Simulation summary

formula & symmetry & method & remark & energy relative to the composition-weighted average of Na$_{3}$P and K$_{3}$P in their P63/mmc forms [meV/atom] \\
\hline
KNa$_{5}$P$_{2}$ & #187 & SevenNet-0 (machine-learned potential) & doubtful: the cell and its end members may not have kept one structure & 49.18 \\